Calculated properties

A Zn atom (bonded to 4 O; 3.65 Å from the defect) at an O vacancy holding two H (charge 0; as two H on metals; the missing O was bonded to 2 Ga and 1 Zn; nearest metals Zn at 1.7 Å, Ga at 2.0 Å, Ga at 2.7 Å, Zn at 2.8 Å and Zn at 3.5 Å) in amorphous InGaZnO4 of low density (5.24 g/cm³) was studied in r2SCAN (remark: such values missed their lab check; a learned potential made the glass; includes a lasting rearrangement of the glass), where its nuclear quadrupole coupling constant C_Q of ⁶⁷Zn equals 34.6 MHz and its η<sub>Q</sub> equals 0.13.
Within HSE06 on r2SCAN geometries, a Zn atom (bonded to 3 O; to 4 O without the defect; 1.52 Å from the defect) at an O vacancy (charge 0; the missing O was bonded to 4 Zn; nearest metals Zn at 1.5 Å, Zn at 1.6 Å, Zn at 2.3 Å, Zn at 2.4 Å and Zn at 3.6 Å) in a-GaZnO (Ga:Zn = 1:5) (remark: such values missed their lab check; a learned potential made the glass) is found to have a nuclear quadrupole coupling constant C_Q of ⁶⁷Zn of -12.0 MHz.
Within LAK on r2SCAN geometries, a Zn atom (bonded to 3 O and 1 H; to 4 O without the defect; 1.74 Å from the defect) at an O vacancy holding one H (charge +1; as H on metal; the missing O was bonded to 1 Ga and 2 Zn; nearest metals Ga at 1.8 Å, Zn at 1.9 Å, Zn at 2.3 Å, Zn at 2.6 Å and Ga at 3.3 Å) in amorphous In-Ga-Zn oxide (In:Ga:Zn = 1:3:6) (remark: such values missed their lab check; a learned potential made the glass) is found to have a nuclear quadrupole coupling constant C_Q of ⁶⁷Zn of -27.4 MHz.
Within LAK on r2SCAN geometries, a Zn atom (bonded to 4 O; 3.52 Å from the defect) at an O vacancy holding one H (charge -1; as H on metal; the missing O was bonded to 2 In and 2 Ga; nearest metals In at 1.5 Å, Zn at 1.7 Å, In at 2.3 Å, Ga at 2.8 Å and Ga at 3.7 Å) in amorphous multicomponent oxide with In, Ga and Zn cations in a mole ratio of 4:2:3 (remark: such values missed their lab check; a learned potential made the glass; metals trap two of the electrons, and in HSE06 such forms are almost never as stable as charge +1) is found to have a nuclear quadrupole coupling constant C_Q of ⁶⁷Zn of -22.1 MHz.
Within HSE06 on r2SCAN geometries, a Zn atom (bonded to 4 O; to 5 O without the defect; 2.67 Å from the defect) at an O vacancy (charge +2; the missing O was bonded to 1 In and 3 Zn; nearest metals Zn at 1.9 Å, In at 2.6 Å, Zn at 2.7 Å, Zn at 2.7 Å and Zn at 3.1 Å) in amorphous In-Zn oxide (In:Zn = 1:3) (remark: such values missed their lab check; a learned potential made the glass) is found to have a nuclear quadrupole coupling constant C_Q of ⁶⁷Zn of 30.3 MHz.
A Zn atom (bonded to 3 O; to 4 O without the defect; 1.71 Å from the defect) at an O vacancy (charge 0; the missing O was bonded to 2 In and 2 Zn; nearest metals Zn at 1.6 Å, Zn at 1.7 Å, In at 1.9 Å, In at 2.6 Å and Ga at 3.4 Å) in amorphous multicomponent oxide with In, Ga and Zn cations in a mole ratio of 2:1:2 was studied in HSE06 on r2SCAN geometries (remark: such values missed their lab check; a learned potential made the glass), where its nuclear quadrupole coupling constant C_Q of ⁶⁷Zn equals 19.0 MHz.
A Zn atom (bonded to 4 O at 1.91 to 2.08 Å) (the highest in coupling of 3 such) in amorphous multicomponent oxide with In, Ga and Zn cations in a mole ratio of 2:2:1 (defect-free, melt-quenched sample 1) was studied in LAK on r2SCAN geometries (remark: such values missed their lab check; a learned potential made the glass), where its nuclear quadrupole coupling constant C_Q of ⁶⁷Zn equals 26.9 MHz.
A Zn atom (bonded to 4 O; 3.55 Å from the defect) at an O vacancy holding one H (charge +1; as H on metal; the missing O was bonded to 1 In, 1 Ga and 1 Zn; nearest metals Ga at 1.8 Å, In at 2.1 Å, Zn at 2.5 Å, Ga at 2.8 Å and Zn at 3.4 Å) in amorphous multicomponent oxide with In, Ga and Zn cations in a mole ratio of 1:2:1 was studied in LAK on r2SCAN geometries (remark: such values missed their lab check; a learned potential made the glass), where its nuclear quadrupole coupling constant C_Q of ⁶⁷Zn equals 29.4 MHz.
A Zn atom (bonded to 4 O; 3.76 Å from the defect) at an O vacancy (charge +2; the missing O was bonded to 3 In and 1 Ga; nearest metals In at 2.3 Å, In at 2.3 Å, Ga at 2.5 Å, In at 2.6 Å and In at 3.4 Å) in amorphous multicomponent oxide with In, Ga and Zn cations in a mole ratio of 5:1:3 was studied in r2SCAN (remark: such values missed their lab check; a learned potential made the glass), where its nuclear quadrupole coupling constant C_Q of ⁶⁷Zn equals -25.7 MHz and its η<sub>Q</sub> equals 0.72.
Within r2SCAN, a Zn atom (bonded to 4 O; 3.17 Å from the defect) at an O vacancy (charge +2; the missing O was bonded to 2 In and 1 Ga; nearest metals In at 2.2 Å, Ga at 2.5 Å, Zn at 3.2 Å, Zn at 3.3 Å and In at 3.3 Å) in amorphous multicomponent oxide with In, Ga and Zn cations in a mole ratio of 5:1:6 (remark: such values missed their lab check; a learned potential made the glass; includes a lasting rearrangement of the glass) is found to have a nuclear quadrupole coupling constant C_Q of ⁶⁷Zn of 26.4 MHz and a η<sub>Q</sub> of 0.61.
Within r2SCAN, a Zn atom (bonded to 4 O; 3.50 Å from the defect) at an O vacancy holding one H (charge +1; as H on metal; the missing O was bonded to 2 Ga and 1 Zn; nearest metals Zn at 1.9 Å, Ga at 2.1 Å, Ga at 2.2 Å, Ga at 3.2 Å and Zn at 3.2 Å) in a-GaZnO (Ga:Zn = 1:1) (remark: such values missed their lab check; a learned potential made the glass) is found to have a nuclear quadrupole coupling constant C_Q of ⁶⁷Zn of -27.0 MHz and a η<sub>Q</sub> of 0.63.
A Zn atom (bonded to 3 O; 3.77 Å from the defect) at interstitial H (charge +1; as a hydroxyl; nearest metals Ga at 2.4 Å, In at 2.7 Å, In at 2.7 Å, Ga at 2.9 Å and Ga at 3.1 Å) in amorphous In-Ga-Zn oxide (In:Ga:Zn = 4:1:1) was studied in LAK on r2SCAN geometries (remark: such values missed their lab check; a learned potential made the glass), where its nuclear quadrupole coupling constant C_Q of ⁶⁷Zn equals 55.7 MHz.
A Zn atom (bonded to 4 O at 1.94 to 2.10 Å) in amorphous multicomponent oxide with In, Ga and Zn cations in a mole ratio of 3:1:2 (defect-free, melt-quenched sample 7) was studied in r2SCAN (remark: such values missed their lab check; a learned potential made the glass), where its nuclear quadrupole coupling constant C_Q of ⁶⁷Zn equals 17.0 MHz and its η<sub>Q</sub> equals 0.86.
A Zn atom (with a share of the trapped electrons; neighbours O at 1.87, 2.00 and 2.49 Å; nearest metal Zn at 2.48 Å; 1.58 Å from the defect) at an O vacancy holding one H (charge -1; as H on metal; the missing O was bonded to 1 In, 1 Ga and 2 Zn; nearest metals Zn at 1.6 Å, In at 1.6 Å, Zn at 2.1 Å, Zn at 2.4 Å and Ga at 2.9 Å) in amorphous multicomponent oxide with In, Ga and Zn cations in a mole ratio of 1:1:4 was studied in r2SCAN (remark: such values missed their lab check; a learned potential made the glass; it may ionize in a larger cell; metals trap two of the electrons, and in HSE06 such forms are almost never as stable as charge +1), where its nuclear quadrupole coupling constant C_Q of ⁶⁷Zn equals 39.1 MHz and its η<sub>Q</sub> equals 0.54.
Within r2SCAN with semicore states, a Zn atom (bonded to 4 O at 1.89 to 2.02 Å) in amorphous multicomponent oxide with In, Ga and Zn cations in a mole ratio of 1:3:2 (defect-free, melt-quenched sample 4) (remark: such values missed their lab check; a learned potential made the glass) is found to have a nuclear quadrupole coupling constant C_Q of ⁶⁷Zn of -23.6 MHz.
A Zn atom (bonded to 4 O at 1.97 to 2.04 Å) (the lower in coupling of 2 such) in amorphous In-Zn oxide (In:Zn = 1:2) (defect-free, quenched sample 2) was studied in HSE06 on r2SCAN geometries (remark: such values missed their lab check; a learned potential made the glass), where its nuclear quadrupole coupling constant C_Q of ⁶⁷Zn equals -10.9 MHz.